{"compound": "HfO2", "space_group": "Pca21", "system": "F on O's site next to N on O's site, charge +1, spin 1/2, on the O site with 3 Hf at a mean 2.10 Å and the O site with 3 Hf at a mean 2.10 Å, about C1 symmetry, nucleus: Hf with 5 O at 2.03 to 2.20 Å, 1 N at 2.16 Å and 1 F at 2.34 Å, 2.16 Å from the atom with the most spin", "method": "r²SCAN on HSE06 geometries", "remark": "the electron may be partly the host's own; the isotropic part lacks core polarization", "A_iso(¹⁷⁷Hf) [MHz]": -19.2, "¹⁷⁷Hf anisotropic hyperfine parameter b (A∥ = a + 2b) [MHz]": -0.80}